ordered Ta$_{0.75}$Nb$_{0.25}$Ru in I4/mmm, [110] axis strained uniaxially by +1.6% by r²SCAN => unit-cell edge length a 4.338 Å, unit-cell parameter c 13.58 Å, calculated density 13.52 g/cc, mean nearest-neighbour distance 2.718 Å, min. Ta–1NN distance 2.681 Å, longest Ta–X distance (X = first-shell neighbor) 3.391 Å
TiMo5Ge2 in P-4m2 by r²SCAN => unit-cell edge length a 4.964 Å, unit-cell parameter c 4.894 Å, calculated density 9.267 g/cc, mean nearest-neighbour distance 2.530 Å, min. Mo–1NN distance 2.447 Å, longest Mo–X distance (X = first-shell neighbor) 3.041 Å
PdK$_2$F$_3$Cl in Amm2 by HSE06 => unit-cell edge length a 3.657 Å, cell parameter along the b axis 9.734 Å, unit-cell parameter c 8.158 Å, calculated density 3.169 g/cc, mean nearest-neighbour distance 2.235 Å
ordered LaTa$_{0.5}$Nb$_{0.5}$O$_4$ in C2, -2.25% (100) biaxial strain by PBEsol => unit-cell edge length a 7.160 Å, cell parameter along the b axis 11.12 Å, unit-cell parameter c 5.013 Å, calculated density 7.155 g/cc, mean nearest-neighbour distance 1.976 Å, min. O–1NN distance 1.852 Å
ordered Rb$_2$Al$_{2.5}$In$_{0.5}$ in Imm2, -1% (001) biaxial strain by r²SCAN => unit-cell edge length a 6.346 Å, cell parameter along the b axis 15.72 Å, unit-cell parameter c 6.543 Å, calculated density 3.010 g/cc, mean nearest-neighbour distance 3.036 Å, min. In–1NN distance 2.726 Å
Al$_6$BAs$_7$ in R3m, +0.75% (0001) biaxial strain by HSE06 => unit-cell edge length a 3.959 Å, unit-cell parameter c 67.55 Å, calculated density 3.787 g/cc, mean nearest-neighbour distance 2.381 Å, min. Al–1NN distance 2.436 Å, longest Al–X distance (X = first-shell neighbor) 2.464 Å
Al$_3$Co$_2$W$_3$ in P$\bar{6}$2m, +2.4% (11$\bar{2}$0) biaxial strain by r²SCAN => unit-cell edge length a 7.040 Å, unit-cell parameter c 2.785 Å, calculated density 10.70 g/cc, mean nearest-neighbour distance 2.566 Å, min. Co–1NN distance 2.532 Å, longest Co–X distance (X = first-shell neighbor) 2.785 Å
WLaO$_4$ in C2/c, -1% (010) biaxial strain by r²SCAN => unit-cell edge length a 6.926 Å, cell parameter along the b axis 11.75 Å, unit-cell parameter c 5.071 Å, calculated density 7.916 g/cc, mean nearest-neighbour distance 1.989 Å, min. O–1NN distance 1.851 Å